Calculated properties

Formula, Case, Theory, Remark, Transition level above valence band of orthorhombic HfO2 (+2/+1) [eV], Transition level above valence band of orthorhombic HfO2 (+1/0) [eV], Transition level above valence band of orthorhombic HfO2 (0/-1) [eV], Transition level above valence band of orthorhombic HfO2 (-1/-2) [eV]
an O vacancy with 2 N in place of 2 O beside it near the interface of orthorhombic HfO2(100) on amorphous SiO2, 0.3 Å into the orthorhombic HfO2 from interface 1, HSE, one site in one model; a metastable level; the defect moves or rebonds away from this site; includes a wider rearrangement of the stack; this method missed its lab check, 1.85, 1.70, 5.84, 4.65